Relaxed structures from a DFT study of N on O's site near the interface of amorphous SiO2 on amorphous InGaZnO4

They can include metastable forms and reference structures, such as a clean host or a free molecule. Learned potentials proposed many of the starting structures, and made any amorphous part.

A periodic cell (Ga40In40NO299Si70Zn40, charge +4, net moment 1 μB), relaxed in HSE06:
490
Lattice="11 11 0 -11 11 0 0 0 26.3236" pbc="T T T"
O -6.219 10.332 0.05
O 4.775 10.316 -0.002
Si -1.657 10.051 0.077
Si 9.342 10.13 0.066
O -3.348 9.987 0.186
O 7.652 9.981 0.189
O -1.16 11.51 0.384
O 9.782 11.595 0.406
O 6.73 12.922 0.443
Zn -2.067 13.105 0.387
O 1.557 7.499 0.515
O -4.222 12.914 0.475
Zn 0.475 16.864 0.48
O 1.608 18.53 0.508
Zn -2.149 2.183 0.597
Zn 0.437 5.822 0.593
O -6.291 14.739 0.618
O 4.65 14.778 0.574
O 2.198 2.514 0.747
Ga -4.698 11.164 0.731
Ga 6.293 11.172 0.688
O 2.135 13.486 0.677
O -8.851 10.438 0.814
O 2.16 10.437 0.8
In -5.584 5.829 0.908
In 5.417 5.806 0.912
O -1.432 17.095 0.926
O -1.472 6.044 1.017
O -4.342 7.492 1.137
O 6.634 7.487 1.099
O -0.939 20.093 1.117
O -0.99 9.025 1.166
In -2.37 18.674 1.733
In -2.378 7.602 1.897
Ga 0.92 8.729 1.894
Zn 3.049 14.862 1.889
Ga 0.982 19.793 1.854
Zn 2.998 3.9 1.984
O -1.84 14.235 1.962
O 1.129 15.763 2.076
O -1.895 3.233 2.196
O 1.081 4.767 2.213
In -9.068 12.017 2.19
In 1.9 12.004 2.154
O -4.933 10.834 2.511
O 6.026 10.823 2.453
Zn 4.578 9.423 2.646
O 4.314 5.419 2.681
Zn -6.37 9.428 2.733
Ga -0.224 14.62 2.697
O 4.357 16.467 2.682
O 2.697 8.48 2.837
Ga -0.273 3.64 2.88
O -8.224 8.51 2.852
O 0.06 18.538 3.044
O -0.017 7.5 3.102
O -10.224 10.303 3.109
O 0.726 10.271 3.107
Zn -3.056 13.399 3.098
O 6.015 13.896 3.197
O 3.499 10.954 3.342
O 0.46 13.033 3.288
O 0.551 2.076 3.377
O -7.482 10.985 3.371
O 3.141 13.543 3.373
O 8.197 8.622 3.518
Zn 7.869 13.546 3.457
O -7.766 13.593 3.474
O -4.844 13.856 3.455
Zn 3.654 7.02 3.723
O -2.812 8.59 3.678
Zn 0.92 16.944 3.73
Zn 7.439 10.361 3.767
Ga -5.473 15.533 3.807
Ga 5.564 15.561 3.805
O -4 16.629 3.764
Zn 3.722 18.039 3.767
Zn 0.817 5.935 3.91
Zn -3.571 10.333 3.867
In 5.038 12.239 3.949
O -3.974 5.664 3.97
Ga 2.222 9.872 4.138
In -5.962 12.231 4.056
O 5.132 8.263 4.195
Ga -8.75 9.873 4.162
O -2.458 11.934 4.207
O 8.567 11.889 4.209
O -5.825 8.294 4.325
O -0.584 15.552 4.315
O -0.627 4.558 4.516
In -0.359 0.662 4.619
Zn 6.853 7.473 4.641
In -0.376 11.659 4.628
In -1.032 19.195 4.675
In -1.008 8.206 4.778
Zn -4.122 7.446 4.889
O 2.425 17.186 4.936
O 2.431 6.179 4.978
Ga -8.463 13.214 5.149
Ga 2.546 13.214 5.095
In -2.485 16.052 5.053
O 6.217 10.951 5.233
O -4.766 10.981 5.33
In -2.571 4.976 5.387
O -9.274 11.575 5.415
O 1.697 11.591 5.369
O -6.198 15.649 5.503
O 4.753 15.597 5.466
O 7.308 14.207 5.617
O -0.523 20.88 5.649
O -8.386 9.055 5.734
O 2.617 9.068 5.709
O -0.491 9.904 5.729
O -2.474 18.027 5.66
O 4.225 12.869 5.834
O -2.345 6.986 5.852
Zn 5.08 9.402 5.878
O -6.772 12.896 5.946
Zn -5.889 9.351 6.029
O 0.25 7.093 6.138
O -3.573 14.46 6.087
Zn -0.097 14.645 6.122
O 0.176 18.13 6.11
O 1.837 3.573 6.246
O 1.853 14.574 6.171
O -0.923 1.868 6.297
Zn -0.161 3.662 6.324
Ga 3.127 4.984 6.271
In 7.896 12.245 6.325
In -3.134 12.279 6.335
O -0.943 12.898 6.313
Ga 3.134 15.972 6.287
Ga 1.963 7.568 6.544
Ga 1.915 18.525 6.466
Ga 5.669 14.576 6.734
O 6.173 8.004 6.862
Ga -5.418 14.611 6.856
O -4.724 7.986 7.012
O -1.43 15.896 6.99
In 1.944 10.519 7.223
O -1.54 4.829 7.314
In -9.038 10.491 7.258
O 3.212 6.464 7.442
O 2.972 17.383 7.444
Ga -0.969 6.675 7.487
O 4.268 10.17 7.52
O 8.134 10.526 7.538
O -2.859 10.582 7.515
Ga 4.453 12.003 7.549
Ga -0.903 17.667 7.526
Zn -0.992 20.832 7.494
Zn -1.006 9.891 7.594
O -6.722 10.164 7.605
O 6.073 12.874 7.565
O -4.421 4.945 7.703
Ga -6.527 11.988 7.668
O -4.945 12.927 7.71
Ga 7.486 8.796 7.83
O 3.867 3.923 7.856
O 3.942 14.888 7.904
Ga -2.866 15.082 7.917
Zn 5.252 6.689 7.965
Ga -3.447 8.89 7.961
O -4.619 15.968 8.018
O 2.712 12.267 8.124
O 1.704 8.636 8.228
O -8.293 12.231 8.218
O -1.8 19.132 8.231
O 1.61 19.646 8.243
Zn -0.695 1.658 8.305
O -1.746 8.165 8.285
Zn -0.669 12.695 8.348
Ga 2.301 2.99 8.416
Zn -5.266 6.652 8.425
O -10.76 10.962 8.439
O 8.434 13.255 8.427
O 0.29 10.994 8.475
O -2.57 13.312 8.489
Ga 2.366 14.004 8.498
Ga -3.035 4.063 8.607
O 0.495 3.247 8.732
O 0.455 6.159 8.737
O 0.542 14.261 8.789
O 0.366 17.158 8.821
Ga 6.707 12.569 9.342
In 2.313 17.953 9.395
In 2.331 6.976 9.461
O -6.635 7.631 9.539
Ga -4.188 12.648 9.458
O -2.112 15.934 9.486
Ga -0.215 4.719 9.628
O 4.48 7.595 9.607
O 6.863 9.106 9.566
In 4.748 9.634 9.603
O -4.143 9.109 9.669
In -6.23 9.62 9.729
O 4.986 11.725 9.657
Zn -6.336 15.133 9.722
Ga -0.262 15.684 9.679
O -6.009 11.73 9.752
Zn 4.781 15.086 9.827
O -2.042 4.892 9.947
O 6.59 14.34 9.944
Zn 0.903 9.635 9.96
Zn 0.962 20.615 9.983
O -7.914 14.045 10.178
O -4.602 14.37 10.223
O 3.091 13.978 10.282
In 8.485 9.978 10.437
O -4.691 6.104 10.468
Ga -3.542 15.832 10.617
O 3.458 16.532 10.61
O 3.525 5.563 10.652
O 2.888 10.088 10.746
O 7.604 11.753 10.725
O -8.176 10.121 10.883
O -0.702 10.253 10.925
O 10.428 10.45 10.949
O -3.477 11.707 10.866
In -2.691 9.705 11.005
In -7.775 12.15 10.982
O 1.365 7.983 11.118
In 3.232 12.087 11.06
O 1.379 18.912 11.114
O 0.512 5.012 11.312
Ga -3.075 5.769 11.266
Ga -6.204 6.662 11.348
O -4.411 17.271 11.325
Ga 4.812 6.722 11.429
O 0.408 15.94 11.403
O -1.204 2.472 11.474
Zn 2.29 4.186 11.534
O -1.261 13.3 11.461
Zn 2.275 15.229 11.525
O -2.076 7.234 11.743
In 7.771 13.536 11.817
Ga -0.169 1.014 11.851
O 1.43 1.914 11.882
Ga -0.358 11.791 11.912
O 1.341 12.482 12.047
O -6.235 8.41 12.101
In -3.23 13.306 12.177
O -2.74 15.381 12.232
O 4.646 8.411 12.259
O 5.759 13.296 12.304
In 0.061 6.922 12.366
N 8.658 8.905 12.418
O -1.891 18.71 12.458
Zn -0.499 3.899 12.595
O -3.343 4.49 12.598
Zn -0.753 14.857 12.588
In 0.374 17.826 12.603
In -8.289 8.797 12.687
In 2.585 8.922 12.708
O -5.209 13.657 12.775
O -3.429 9.5 12.94
Zn -3.151 17.152 12.947
O -7.396 12.128 13.085
O 4.698 16.523 13.076
O 4.458 5.715 13.213
O 3.684 11.995 13.158
O 2.378 17.684 13.322
O 2.553 15.027 13.444
O 2.399 4.187 13.495
O 2.068 6.889 13.504
Ga -5.263 9.178 13.546
O 9.089 9.679 13.488
O 6.039 10.849 13.518
O -1.096 11.028 13.502
Si 5.23 12.341 13.506
O 0.213 0.286 13.565
Zn -2.525 7.859 13.598
O -0.826 5.513 13.66
O -5.059 11.145 13.743
Si -5.941 12.498 13.71
O 0.689 19.714 13.683
O -0.63 8.376 13.759
Ga 5.464 9.064 13.785
O 1.337 10.134 13.803
O -0.917 16.683 13.765
Si 3.26 16.444 13.889
In 1.849 2.091 14.009
Si 2.983 5.647 13.958
O 8.444 12.771 13.963
In 1.876 13.003 14.015
In 6.08 15.079 13.964
O -0.173 13.79 14.148
Si -0.305 20.884 14.119
O -0.119 2.855 14.186
Si -0.187 9.856 14.217
Zn -3.078 11.068 14.173
O -2.773 13.035 14.255
In -5.537 15.184 14.323
O -4.422 7.738 14.434
Zn 7.719 11.06 14.404
O -7.007 9.28 14.476
O 6.853 8.225 14.601
O -4.14 16.634 14.596
O 3.889 9.181 14.71
O 5.511 13.252 14.788
Si -1.483 2.502 14.962
O -6.147 13.388 15.038
Si -1.479 13.602 15.091
Si -1.337 5.383 15.182
O -2.073 3.949 15.426
O -2.415 6.595 15.41
Si -1.221 16.541 15.364
O -4.696 5.269 15.547
O 3.465 5.537 15.534
O 3.457 16.535 15.479
Si -3.819 17.938 15.541
Si -4.059 6.7 15.642
O -1.888 15.086 15.635
O -0.745 20.992 15.671
O -0.63 10.021 15.785
O -2.222 17.762 15.79
O -8.953 13.029 15.979
O 2.165 12.964 15.972
Si -6.971 9.685 16.076
O 0.168 16.661 16.141
O -1.204 1.535 16.231
O -0.084 5.553 16.164
Si 3.983 9.706 16.249
O -5.608 10.54 16.294
O 5.341 10.62 16.283
O -1.16 12.581 16.3
O -3.08 10.848 16.413
O 7.872 10.832 16.431
O -8.268 10.545 16.468
O 2.691 10.502 16.727
Si -1.453 11.046 16.715
Si 9.515 11.018 16.685
O 6.396 6.934 16.924
O -6.818 8.421 17.046
O 4.464 14.689 17.04
Si 3.636 16.056 17.02
Si 3.485 5.064 17.11
O -4.378 7.391 17.055
Si -8.57 12.017 17.133
O -6.494 14.817 17.129
O 4.286 8.492 17.234
Si 2.437 12.038 17.234
Si -4.489 11.174 17.253
Si 6.465 11.171 17.296
O -4.712 12.767 17.416
O 6.308 12.745 17.519
O 1.981 4.791 17.602
Si 0.48 5.419 17.657
O 2.152 15.867 17.652
Si 0.662 16.484 17.665
Si 5.198 7.373 17.925
Si -5.773 7.494 17.874
O -7.26 12.459 17.991
Si -6.047 13.514 17.986
Si 4.961 13.525 18.018
O 4.454 17.089 17.958
O 4.202 6.124 18.092
O 3.76 12.449 18.094
O 9.9 10.723 18.195
O -9.77 11.886 18.2
O 0.549 6.913 18.27
O -1.112 10.79 18.25
O 1.2 12.043 18.263
O 0.667 17.979 18.282
O -0.502 4.491 18.531
O -0.385 15.549 18.474
O 6.525 10.391 18.688
O -4.478 10.507 18.714
Si -0.093 0.679 19.072
Si -0.121 11.754 19.119
O -0.953 2.02 19.309
O 5.875 7.941 19.286
O -5.301 8.094 19.305
O -0.984 13.097 19.353
O -5.675 14.025 19.472
O 5.365 14.129 19.456
O 2.573 8.031 19.579
O 2.656 19.138 19.613
Si 1.122 7.33 19.713
Si 1.229 18.382 19.729
Si -0.699 3.525 19.809
Si -0.679 14.619 19.767
Si 5.913 9.476 19.875
Si -5.11 9.604 19.899
O 4.371 9.83 20.211
O -6.623 10.005 20.33
O 3.104 3.985 20.459
O 0.162 8.393 20.458
O -10.722 11.005 20.466
O 0.264 11.037 20.498
O 3.115 14.935 20.49
O 0.219 19.379 20.498
O 1.292 5.986 20.581
O 1.436 17.031 20.567
O 0.639 3.475 20.697
O -1.919 4.055 20.741
O 0.636 14.552 20.683
Si -6.321 14.803 20.72
Si 4.699 14.862 20.715
O -1.914 15.195 20.662
Si 3.325 8.763 20.814
O 5.266 5.305 20.881
Si -7.631 8.868 20.878
O 5.206 16.392 20.868
Si 1.749 4.542 21.117
Si 1.784 15.566 21.114
O 6.726 9.722 21.229
O -4.239 9.754 21.236
Si 0.622 9.701 21.316
Si 0.637 20.706 21.339
O 2.206 9.572 21.644
O 4.048 7.613 21.705
O -8.791 9.615 21.712
O -6.914 7.716 21.774
Si -5.992 6.429 22.087
Si 5.014 6.372 22.069
O -6.064 13.974 22.078
O 5 14.035 22.061
Si -2.195 15.006 22.244
Si -2.176 3.93 22.331
O -4.512 6.935 22.434
O 6.469 6.944 22.415
O -3.477 14.073 22.503
O 7.566 13.979 22.612
O 1.918 4.692 22.708
O -0.12 9.741 22.727
Si 6.763 10.353 22.742
O 1.904 15.725 22.71
O -0.154 20.792 22.717
O -2.082 7.998 22.823
Si -4.19 10.354 22.759
O 6.059 11.805 22.829
O -2.114 19.051 22.824
O -4.855 11.824 22.85
O -0.837 14.455 22.919
O -0.818 3.42 23.033
O -2.467 5.378 23.05
O 8.344 10.617 23.026
Si -4.869 13.416 23.006
Si 6.116 13.397 23.021
O -2.461 16.429 23.023
O -2.605 10.575 23.057
Si -3.135 6.859 23.223
Si -3.155 17.897 23.213
O 4.368 5.554 23.334
O 4.358 16.586 23.335
Si -1.533 9.425 23.39
Si 9.431 9.485 23.376
O -4.854 9.374 23.833
O 6.125 9.359 23.817
Si 2.92 5.06 23.904
Si 2.919 16.067 23.901
O 5.764 13.82 24.549
Si -0.417 14.477 24.481
Si -0.416 3.462 24.603
O -5.17 13.829 24.551
O 2.362 6.351 24.718
O 2.37 17.349 24.746
O 2.992 3.715 24.822
O -3.4 6.927 24.832
O 0.733 13.38 24.754
O 2.976 14.699 24.784
O -3.421 17.938 24.821
O 0.752 2.381 24.866
O -1.312 9.363 24.981
O -1.324 20.46 24.96
O -8.126 9.108 25.059
O 2.845 9.081 25.058
O -7.999 11.94 25.135
O 2.972 11.916 25.078
O -0.105 15.953 25.112
O -0.095 4.954 25.192
O -1.868 14.203 25.201
O -1.855 3.207 25.343
Si 2.266 2.385 25.447
Si 2.234 13.363 25.382
In -2.29 5.285 25.647
In -4.775 8.459 25.617
In 6.17 8.46 25.605
In -2.283 16.279 25.594
Si 2.752 7.578 25.7
Si 2.794 18.599 25.687
Si -7.815 10.492 25.885
Si 3.166 10.48 25.855
Si -5.004 14.212 26.108
Si 5.95 14.219 26.099
O -6.652 7.298 26.151
O 4.301 7.275 26.189
O -4.134 4.568 26.296
O -4.098 15.566 26.304

A periodic cell (Ga40In40NO299Si70Zn40, charge +3, net moment 2 μB), relaxed in HSE06:
490
Lattice="11 11 0 -11 11 0 0 0 26.3236" pbc="T T T"
O -4.121 4.58 0.025
O -6.244 10.335 0.015
Si -1.699 10.123 0.089
Si 9.303 10.086 0.069
O -3.381 10.004 0.188
O 7.604 9.983 0.153
O 4.647 10.313 0.223
O 9.743 11.562 0.351
O -4.292 12.915 0.405
O 6.706 12.929 0.388
Zn -2.152 2.17 0.527
Zn 0.454 5.824 0.546
O 1.55 7.499 0.47
O -1.241 11.58 0.453
Zn 0.468 16.814 0.548
Zn -2.177 13.176 0.62
O -6.347 14.78 0.554
O 4.634 14.81 0.557
O 1.57 18.517 0.553
O 2.175 2.507 0.727
Ga -4.74 11.181 0.715
Ga 6.271 11.192 0.68
O 2.122 13.549 0.694
O -8.853 10.443 0.828
O 1.972 10.47 0.763
In -5.587 5.842 0.933
In 5.413 5.805 0.876
O -1.447 6.048 1.006
O -1.431 17.039 0.993
O 6.723 7.422 1.117
O -4.302 7.475 1.117
O -1.007 9.066 1.139
O -1.012 20.087 1.177
Ga 0.864 8.8 1.821
In -2.339 7.604 1.907
Zn 2.997 14.923 1.93
In -2.301 18.595 1.907
Ga 0.945 19.781 1.92
Zn 3.017 3.891 1.953
O -1.91 3.211 2.138
In 1.788 12.08 2.145
O 1.078 4.769 2.17
In -9.061 12.024 2.196
O -1.952 14.24 2.205
O 1.046 15.793 2.207
Zn 4.487 9.53 2.391
O -4.969 10.819 2.485
O 6.067 10.897 2.451
O 4.346 5.46 2.654
O 2.582 8.539 2.737
O 4.314 16.473 2.682
Ga -0.281 3.631 2.817
Zn -6.405 9.432 2.762
O -8.312 8.51 2.901
Ga -0.36 14.725 2.906
O -0.085 7.546 3.066
O -10.236 10.325 3.113
O 0.663 10.356 3.103
O -0.088 18.557 3.121
O 3.439 11.012 3.204
O -4.979 13.899 3.184
O 6.01 13.922 3.172
O 0.501 2.059 3.32
O -7.49 10.983 3.395
O 0.479 13.16 3.422
Zn 7.849 13.476 3.368
O 3.144 13.594 3.37
O -7.815 13.586 3.459
Zn 3.576 7.081 3.579
Zn -3.102 13.6 3.579
O 8.132 8.527 3.709
O -2.83 8.588 3.678
Zn 0.773 5.967 3.843
Zn -3.586 10.345 3.83
Zn 7.364 10.324 3.812
Ga -5.448 15.553 3.78
Ga 5.538 15.571 3.801
Zn 3.662 18.034 3.772
O -3.989 5.666 3.928
In 4.973 12.278 3.887
Zn 0.801 16.974 3.862
O 5.01 8.383 3.952
In -5.936 12.256 4.002
O -3.989 16.683 4.039
Ga 2.204 9.916 4.06
Ga -8.782 9.906 4.21
O 8.55 11.848 4.194
O -5.86 8.258 4.294
O -2.422 11.851 4.255
O -0.635 4.552 4.452
O -0.766 15.709 4.5
In -0.356 0.654 4.595
Zn 6.601 7.496 4.578
In -0.359 11.659 4.645
In -1.035 8.237 4.782
In -1.087 19.171 4.849
O 2.425 6.197 4.878
Zn -4.148 7.44 4.861
O 2.373 17.234 4.975
Ga 2.478 13.292 5.068
O 6.087 10.979 5.186
Ga -8.401 13.232 5.175
In -2.576 4.948 5.311
O -4.817 10.947 5.276
O 1.759 11.599 5.334
O -9.233 11.613 5.434
O -3.645 14.145 5.544
O -6.214 15.617 5.453
O 4.739 15.676 5.468
O 2.644 9.055 5.598
O 7.271 14.207 5.602
O -0.311 20.853 5.638
Zn 4.904 9.447 5.72
In -2.798 16.129 5.671
O -2.369 6.959 5.829
O -8.351 9.075 5.766
O -0.377 9.878 5.771
O 4.21 12.995 5.8
Zn -5.909 9.368 5.986
O -6.692 12.946 5.951
O 0.214 7.014 6.051
O -0.885 1.896 6.237
Zn -0.11 3.681 6.241
Ga 3.152 5.019 6.19
O 1.805 14.636 6.159
Zn -0.18 14.739 6.164
O 0.167 18.12 6.24
O -2.46 18.227 6.223
O 1.902 3.606 6.257
In 7.9 12.258 6.282
O -0.854 12.911 6.32
Ga 3.103 15.999 6.297
Ga 1.911 7.574 6.421
In -3.053 12.24 6.354
Ga 1.917 18.565 6.512
O 6.009 7.944 6.572
Ga -5.34 14.492 6.698
Ga 5.622 14.553 6.687
O -4.748 7.979 6.981
O 8.21 10.361 7.132
O -1.56 4.771 7.244
In 1.914 10.522 7.165
In -8.964 10.541 7.288
O -1.452 15.874 7.334
O 3.123 6.459 7.367
Ga -1.022 6.635 7.418
Ga 7.564 8.61 7.421
O 4.169 10.208 7.423
Ga 4.402 12.032 7.44
O -2.824 10.518 7.477
O 6.059 12.824 7.53
O -4.221 15.838 7.491
O 2.966 17.398 7.479
Zn -0.905 20.905 7.456
Zn -0.967 9.834 7.631
O -6.707 10.189 7.597
O -4.463 4.893 7.718
Ga -6.444 12.007 7.704
O -4.82 12.88 7.66
Ga -0.917 17.741 7.692
Zn 4.999 6.97 7.888
Ga -3.452 8.852 7.937
O 3.947 14.914 7.916
O -6.956 14.962 7.92
O 1.587 8.629 8.063
O 2.688 12.305 8.082
Zn -0.617 1.722 8.247
Zn -5.32 6.623 8.349
O -1.763 8.119 8.257
O -8.208 12.307 8.251
Zn -0.551 12.711 8.313
O 8.452 13.182 8.33
O 1.643 19.677 8.276
O -10.697 11.034 8.412
Ga 2.439 3.083 8.469
Ga -3.032 3.99 8.524
O 0.316 10.986 8.488
O -2.448 13.212 8.469
Ga -2.887 15.012 8.499
O -1.725 19.301 8.462
Ga 2.417 14.023 8.568
O 0.597 3.27 8.739
O 0.336 6.158 8.707
O 0.605 14.285 8.9
O 0.362 17.243 8.99
O 6.75 9.079 9.078
Ga 6.682 12.47 9.286
In 2.12 7.078 9.393
Ga -4.116 12.56 9.439
In 2.357 17.998 9.44
O -6.582 7.623 9.529
O 4.241 7.713 9.522
In 4.738 9.671 9.468
Ga -0.241 4.689 9.599
O 4.951 11.71 9.639
O -4.11 9.087 9.662
In -6.189 9.625 9.702
O -5.917 11.749 9.7
Zn 4.881 15.147 9.802
Zn -6.132 15.179 9.767
Ga -0.193 15.707 9.779
O -2.074 4.812 9.888
O 6.628 14.233 9.909
O -2.051 15.927 9.935
Zn 0.909 9.778 10.026
In 8.494 9.765 10.003
O -4.236 14.403 10.001
Zn 0.987 20.609 9.988
O 3.206 13.972 10.322
O -7.817 14.101 10.283
O -4.746 5.974 10.467
O -5.115 16.799 10.46
O 3.135 5.742 10.626
O 7.646 11.555 10.553
O 3.454 16.564 10.643
O -8.069 10.132 10.749
O 2.841 10.104 10.727
O -3.346 11.676 10.844
O -0.661 21.233 10.815
O -0.711 10.372 10.942
In -2.658 9.683 11.004
In -7.8 12.157 10.951
Ga -3.549 16.114 11.03
O 1.227 8.063 11.104
In 3.293 12.069 11.081
Ga -3.09 5.689 11.222
O 1.51 18.978 11.226
O 0.403 4.912 11.314
Ga 4.555 6.71 11.324
O -1.268 2.334 11.435
Ga -6.195 6.672 11.371
Zn 2.259 4.286 11.519
O 7.694 8.229 11.499
O 0.551 15.916 11.484
O -1.239 13.442 11.585
Zn 2.423 15.194 11.587
O -2.078 7.129 11.736
In 7.725 13.446 11.696
N -2.811 18.124 11.718
Ga -0.426 0.756 11.849
O 1.277 1.464 11.961
Ga -0.359 11.86 11.983
O -6.199 8.411 12.11
O 1.369 12.528 12.087
In -3.241 13.338 12.099
O 4.638 8.372 12.217
O 5.773 13.071 12.24
In 0.074 6.831 12.355
O -5.307 13.367 12.355
O -3.351 4.397 12.533
Zn -0.567 3.76 12.583
In 0.571 17.746 12.604
In 2.568 8.883 12.661
In -8.206 9.04 12.717
Zn -0.505 14.815 12.714
O -3.434 15.404 12.688
O -3.377 9.427 12.939
O 4.473 5.628 13.076
O -7.408 11.99 13.06
O 4.724 16.5 13.104
O 3.713 11.819 13.173
O 2.115 6.809 13.376
O 9.725 10.837 13.372
O 2.381 4.113 13.457
O -1.044 11.003 13.54
Si 5.258 12.211 13.509
O 2.561 15.059 13.519
O 2.423 17.765 13.504
O -0.63 19.239 13.531
Zn -2.49 7.777 13.582
Ga -5.207 9.102 13.577
O 6.149 10.754 13.592
Si -5.91 12.423 13.554
O -0.759 5.402 13.685
O -0.602 8.325 13.721
Ga 5.518 8.965 13.743
O -9.746 10.036 13.718
O -5.047 11.057 13.724
O -0.9 16.559 13.724
Zn -2.28 18.326 13.671
O 1.376 10.073 13.835
Si 3.027 5.568 13.904
In -5.178 15.16 13.913
In 1.902 2.006 13.958
In 6.152 14.986 13.964
Si 3.312 16.47 13.959
O -0.155 2.573 14.077
Zn -3.077 11.017 14.129
In 1.975 12.946 14.056
O 8.225 13.088 14.091
Si -0.269 20.736 14.082
Si -0.158 9.793 14.222
Zn 7.935 11.201 14.217
O -2.746 12.951 14.19
O -0.105 13.691 14.234
O -4.35 7.644 14.448
O 6.912 7.901 14.395
O -6.905 9.19 14.523
O 3.995 9.039 14.744
O 5.395 13.222 14.735
O -5.945 13.461 14.771
Si -1.477 2.492 15.003
Si -1.472 13.458 15.082
Si -1.183 5.391 15.239
Si -1.237 16.351 15.326
O -2.315 6.56 15.44
O -4.707 16.426 15.397
O -4.547 5.155 15.543
O 3.369 5.595 15.484
O 3.56 16.533 15.541
O -1.791 3.946 15.635
O -1.911 14.934 15.629
O -2.333 17.56 15.597
O -0.749 20.823 15.65
Si -3.963 6.61 15.655
Si -3.987 17.781 15.655
O -0.626 9.909 15.79
O -8.908 12.904 15.927
O 2.212 12.996 16.009
Si -6.914 9.612 16.107
O -1.186 1.399 16.159
O 0.099 5.681 16.151
O 0.102 16.585 16.151
Si 4.011 9.652 16.256
O -5.58 10.503 16.315
O 5.363 10.558 16.3
O -1.154 12.464 16.301
O -3.068 10.772 16.444
O 7.885 10.756 16.395
O -8.224 10.433 16.527
O 2.709 10.501 16.617
Si 9.527 10.889 16.637
Si -1.444 10.932 16.728
Si 3.591 5.086 17.015
O 6.595 7.486 17.02
O -6.592 14.713 17.032
O -4.315 7.27 17.076
O -6.735 8.344 17.07
Si -8.532 11.928 17.119
O 4.47 14.641 17.078
Si 3.668 16.023 17.071
Si 2.477 12.001 17.222
Si 6.506 11.113 17.282
Si -4.472 11.153 17.266
O 4.205 8.517 17.362
O -4.704 12.745 17.391
O 6.333 12.696 17.498
O 2.154 15.87 17.645
O 2.118 4.943 17.672
Si 0.598 5.494 17.666
Si 0.648 16.442 17.669
O 4.5 6.072 17.932
Si -5.701 7.419 17.9
Si -6.057 13.496 17.93
Si 5.268 7.473 17.969
O -7.231 12.391 17.981
Si 4.991 13.464 18.029
O 4.502 17.026 18.029
O 3.795 12.377 18.103
O 9.921 10.669 18.162
O -9.743 11.83 18.181
O 1.234 11.976 18.24
O 0.545 6.973 18.32
O -1.07 10.707 18.264
O 0.614 17.949 18.259
O -0.385 4.496 18.475
O -0.366 15.492 18.499
O 6.528 10.382 18.714
O -4.465 10.5 18.736
Si -0.085 0.648 19.025
Si -0.082 11.696 19.107
O -0.912 2.019 19.223
O -5.228 8.053 19.316
O -0.943 13.042 19.336
O 5.831 7.965 19.41
O -5.68 14.069 19.398
O 5.374 14.074 19.473
O 2.616 19.09 19.585
Si -0.642 3.52 19.738
O 2.587 8.018 19.653
Si 1.179 18.358 19.708
Si 1.12 7.344 19.77
Si -0.65 14.552 19.79
Si 5.904 9.517 19.938
Si -5.106 9.575 19.896
O -6.64 9.945 20.279
O 4.362 9.868 20.289
O 3.119 4.037 20.434
O -10.755 10.994 20.447
O 0.167 8.399 20.53
O 0.325 11.029 20.501
O 3.124 14.973 20.468
O 1.362 16.998 20.54
O 0.183 19.367 20.478
O 1.254 5.981 20.609
O 0.669 3.448 20.669
O -1.878 4.049 20.654
O 0.657 14.501 20.721
Si -6.307 14.828 20.664
Si 4.704 14.84 20.712
O -1.889 15.108 20.685
Si -7.657 8.825 20.839
O 5.296 5.323 20.869
Si 3.337 8.768 20.878
O 5.253 16.353 20.891
Si 1.753 4.538 21.105
Si 1.781 15.561 21.115
O -4.272 9.749 21.251
O 6.72 9.774 21.291
Si 0.613 20.696 21.318
Si 0.639 9.713 21.364
O -6.942 7.671 21.733
O -8.81 9.589 21.671
O 2.213 9.56 21.72
O 4.06 7.615 21.766
O -6.059 13.967 22.003
Si -5.985 6.418 22.083
Si 5.031 6.363 22.077
O 4.961 14 22.059
Si -2.169 3.968 22.243
Si -2.192 14.947 22.267
O 6.477 6.948 22.447
O -4.523 6.972 22.426
O -3.487 14.033 22.515
O 7.547 14.043 22.526
O 1.922 4.678 22.697
O 1.918 15.762 22.702
O -0.158 20.779 22.713
O -2.094 8.057 22.835
O -0.136 9.81 22.753
Si -4.222 10.361 22.766
Si 6.763 10.374 22.815
O -2.1 19.028 22.811
O -2.445 5.431 22.925
O -4.921 11.814 22.854
O 6.103 11.844 22.912
O -0.834 3.44 22.982
O -2.639 10.625 23.04
Si -4.907 13.409 22.98
Si 6.128 13.443 23.015
O -0.87 14.393 23.002
O -2.451 16.396 22.991
O 8.35 10.589 23.104
Si -3.128 6.883 23.189
Si -3.124 17.859 23.2
O 4.388 5.511 23.321
O 4.364 16.597 23.346
Si 9.443 9.448 23.398
Si -1.558 9.49 23.396
O -4.854 9.369 23.846
Si 2.931 5.039 23.888
O 6.083 9.405 23.894
Si 2.923 16.078 23.91
O -5.242 13.861 24.503
O 5.792 13.932 24.523
Si -0.438 3.483 24.552
Si -0.443 14.433 24.566
O 2.407 6.348 24.703
O 0.715 2.391 24.842
O 2.965 3.693 24.8
O -3.395 6.904 24.8
O 0.733 13.351 24.789
O 2.972 14.694 24.766
O 2.373 17.336 24.788
O -3.372 17.908 24.811
O -1.337 9.463 24.985
O -1.321 20.373 24.987
O -0.114 4.971 25.147
O -8.174 9.092 25.077
O 2.841 9.101 25.074
O -8.051 11.923 25.11
O 2.989 11.933 25.134
O -0.105 15.926 25.153
O -1.88 3.227 25.292
O -1.861 14.178 25.342
Si 2.229 2.372 25.428
Si 2.234 13.38 25.403
In 6.271 8.404 25.625
In -4.768 8.458 25.628
In -2.279 16.263 25.649
In -2.298 5.297 25.655
Si 2.767 7.583 25.686
Si 2.767 18.596 25.734
Si -7.844 10.486 25.882
Si 3.088 10.489 25.908
Si -5.057 14.218 26.065
Si 5.942 14.259 26.093
O -6.676 7.321 26.208
O 4.325 7.311 26.19
O -4.129 15.559 26.265
